Task: estimate the r2SCAN on r2SCAN+rVV10 geometries result for a surface O atom (bonded to Si, and to Sn of the adsorbate; 0.3 Å below the adsorbate-free surface's top heavy atom) beside the adsorbed product of the step Sn-O-H* + Hf(NMe2)4 → Sn-O-Hf(NMe2)3* + HNMe2 (earlier: SnCl4 binds at O-H and loses Cl as HCl, then H2O replaces the grafted group's Cl with OH, releasing HCl (three times)) on low-cristobalite SiO2 (101) facet terminated by single silanols at 4.9/nm² (θ = 0.61 nm⁻²) (remark: the product may have lower forms).
Answer: Bader charge of O (ground state) -1.47 e and Bader charge of O (with the core hole, counting its charge) -0.84 e